Compound	Case	Method	Remark	Reaction energy of ligand uptake [eV]
GaN(0001) with 0.75 ML Cl (relative to top-layer Ga)	reaction Ga* + Cl* + H2(g) → GaH* + HCl(g) at a top Ga atom (originally bonded to 3 N and 2 Cl), 1.05 nm² cell	RPBE//r²SCAN+rVV10	not checked against measurements; the polar slab has an unscreened field	0.37
(01-12)-oriented InF3 surface	reaction In(PEt3)* + PEt3(g) → In(PEt3)2* at a top In atom (originally bonded to 6 F), 1.17 nm² cell	rev-vdW-DF2//r²SCAN+rVV10	not checked against measurements; a state may be metastable; crowded by its periodic images	-0.36